DFT results

compound  space group  case  theory  remark  ΔE relative to Pnnm [meV/atom]
iron diselenide  Pa-3  -  PET-OMat-S (machine-learned potential)  doubtful: it includes the strain energy of another functional's geometry  26.89
iron ditelluride  P6₃/mmc  -  LDA  doubtful: it includes the strain energy of another functional's geometry  233.9
pyrite-type cobalt ditelluride  -  -  LDA  doubtful: it includes the strain energy of another functional's geometry  -2.41
copper disulfide  Pa-3  started as Pa-3  SevenNet-l3i5 (machine-learned potential)  doubtful: it includes the strain energy of another functional's geometry  -5.29